Calculated properties

| compound | space group | system | functional | remark | surface energy [J/m²] |
|---|---|---|---|---|---|
| ZrTaW2C4 | P21/m | (1 0 0) facet, 11.9 Å film | BEEF-vdW | doubtful: it includes the strain energy of another functional's geometry | 3.1 |
| RuIr5 | Cmmm | (1 0 0) facet, 5.7 Å film | DFT-PBEsol | - | 3.4 |
| ordered Cd0.5Hg0.5O | R-3m | (11-20) facet, 7.0 Å film | DFT-HSE06 | - | 0.4 |
| orthorhombic NiSe2 | - | (0 0 1) facet, 9.1 Å film | DFT (LDA) | doubtful: it includes the strain energy of another functional's geometry | 0.7 |
| YPtZnAl2 | I4mm | (100) surface, 8.2 Å film | DFT-HSE06 | doubtful: it includes the strain energy of another functional's geometry | 1.4 |
| LiInF3 | P-1 | (010) surface, 9.5 Å film | DFT-PBEsol | - | 0.9 |
| FePt2 | I4/mmm | (001) surface, 5.7 Å film | MEAM (force field) | - | 2.2 |
| Ca3Co4Ga2 | C2/m | (1 1 0) facet, 7.6 Å film | PET-OMat-S (machine-learned potential) | - | 1.1 |
| ordered PbS0.75Se0.25 | P21/m | (0 1 0) facet, 10.5 Å film | HISS+SOC | doubtful: it includes the strain energy of another functional's geometry | 0.3 |
| SrAuBi | F-43m | (1 1 0) facet, 10.0 Å film | DFT-HSE06 | doubtful: it includes the strain energy of another functional's geometry | 0.6 |
| ordered Cd0.5Hg0.5Te | P3m1 | (11-20) facet, 6.9 Å film | DFT-PBEsol | - | 0.2 |
| TiSn2 | Fddd | (0 1 0) facet, 9.7 Å film | GAM | doubtful: it includes the strain energy of another functional's geometry | 1.0 |
| SrInAlTe4 | P4/nbm | (1 0 0) facet, 12.4 Å film | DFT-PBEsol | - | 0.2 |
| Sc5Al3 | P4/mmm | (1 1 0) facet, 6.6 Å film | DFT-PBEsol | - | 1.4 |
| Cu2GeSeTe2 | Imm2 | (100) surface, 4.2 Å film | PET-OMat-S (machine-learned potential) | - | 0.3 |
| Nb2Ti3C5 | C2/m | (100) surface, 8.9 Å film | DFT-r2SCAN | - | 3.9 |
| ordered PbS0.5Se0.5 | Fmmm | (1 0 0) facet, 10.6 Å film | BEEF-vdW | doubtful: it includes the strain energy of another functional's geometry | 0.5 |
| V2NiSi2 | C2/m | (0 0 1) facet, 15.2 Å film | HSE03 | doubtful: it includes the strain energy of another functional's geometry | 2.7 |
| AuInSn | F-43m | (1 1 0) facet, 7.0 Å film | DFT (LDA) | - | 0.9 |
| K2MgSnTe4 | I-42m | (100) surface, 17.1 Å film | revTPSS | doubtful: it includes the strain energy of another functional's geometry | 0.2 |
| Ti4CuAl3 | R3m | (11-20) surface, 7.1 Å film | DFT-r2SCAN | - | 1.6 |
| Ag7Cu | Cmmm | (100) surface, 19.4 Å film | DFT-HSE06 | doubtful: it includes the strain energy of another functional's geometry | 0.9 |
| Co3Pt2NiSi3 | P3m1 | (11-20) facet, 7.6 Å film | DFT-PBEsol | - | 2.1 |
| SrCF | C2/m | (010) surface, 10.2 Å film | SevenNet-0 (machine-learned potential) | - | 0.5 |
| Pb4Cd2S3Se3 | C2/m | (0 1 0) facet, 6.2 Å film | HISS+SOC | doubtful: it includes the strain energy of another functional's geometry | 0.5 |
| Au2CuSn4 | C2/m | (0 0 1) facet, 5.9 Å film | rev-vdW-DF2 | doubtful: it includes the strain energy of another functional's geometry | 0.6 |
| WPt3Ni | C2/c | (001) surface, 8.8 Å film | DFT-PBEsol | - | 2.3 |
| TiMnO4 | P2/c | (0 0 1) facet, 4.9 Å film | r²SCAN+rVV10 | not the ground state | 1.5 |
| Ba2Ca2SbBiS | I4mm | (100) surface, 7.8 Å film | SevenNet-0 (machine-learned potential) | - | 0.4 |
| Ba3Al2Sn2 | Immm | (1 0 0) facet, 4.6 Å film | PET-OMAD-S (machine-learned potential) | - | 0.6 |
| Fe3CoPt4 | P4/mmm | (1 1 0) facet, 5.7 Å film | WC | doubtful: it includes the strain energy of another functional's geometry | 2.8 |
| WMo2O6 | P42/mnm | (1 0 0) facet, 7.4 Å film | GAM | doubtful: it includes the strain energy of another functional's geometry | 1.1 |